Calculated properties

Q: What does LDA give for tetragonal ZrFeNiSi₂ in No. 119?
A: The theoretical energy gap is 0.00 eV.

Q: What does BEEF-vdW give for the (11-20) surface of MnCuGa in P63/mmc (8.2 Å film)?
A: The theoretical energy gap is 0.00 eV.

Task: estimate the HSE06 result for a slab model of the (010) surface of SrLa₅Ag₆ (about 8 Å thick ({110} on the underlying cubic axes), with Cu for the outermost Ag).
Answer: theoretical energy gap 0.00 eV

Q: What does HSE06 give for a (100)-oriented tetragonal U₂Fe₂Sn surface in No. 127 (10.8 Å film)?
A: The theoretical energy gap is 0.00 eV.

Q: What does PBEsol give for a (100) film of Pd2Zn5 (about 13 Å thick, with Mg for the outermost Zn)?
A: The theoretical energy gap is 0.00 eV.

Task: estimate the HISS result for a (100)-oriented tetragonal MgLaZnIn₂ surface in No. 119 (6.7 Å film).
Answer: theoretical energy gap 0.00 eV

Task: estimate the PBEsol result for a (110)-oriented cubic TiAuZn₂ surface in No. 216 (8.8 Å film).
Answer: theoretical energy gap 0.00 eV

Task: estimate the HSE06 result for AcOH in R-3m.
Answer: theoretical energy gap 4.44 eV

Q: What does HSE06 give for the (001) surface of BaCdS2 in Pnma (13.8 Å film)?
A: The theoretical energy gap is 3.03 eV.

Task: estimate the PBEsol result for a (100)-oriented monoclinic Sc₅HfN₄ surface in No. 12 (6.7 Å film).
Answer: theoretical energy gap 0.00 eV

Task: estimate the HSE06 result for a (110)-oriented tetragonal Ta₅Mn₄Rh surface in No. 123 (8.5 Å film).
Answer: theoretical energy gap 0.00 eV

Q: What does HSE06 give for the (110) surface of MnNi2Zn in Fm-3m (4.0 Å film)?
A: The theoretical energy gap is 0.00 eV.

Task: estimate the rev-vdW-DF2 result for a sheet of As5P in Aem2 (1 layer).
Answer: theoretical energy gap 0.42 eV

Task: estimate the PBEsol result for orthorhombic Pt₄Zn₃Au in No. 42.
Answer: theoretical energy gap 0.00 eV

Task: estimate the HSE06 result for monoclinic MnAsSe₄ in No. 12.
Answer: theoretical energy gap 0.00 eV

Task: estimate the PBEsol result for a (112̄0)-oriented trigonal U₂PN₂ surface in No. 164 (3.7 Å film).
Answer: theoretical energy gap 0.00 eV